Calculated properties

triclinic Co2 Cu6 Ni3 Pt5 (space group P1, no. 1), P1 order with 59% unlike pairs / GGA-PBEsol / net moment: 0.4 μB per atom
trigonal Ba3 Fe1 Mn2 O9 (space group P3m1, no. 156) / TM / net moment: 0.3 μB per atom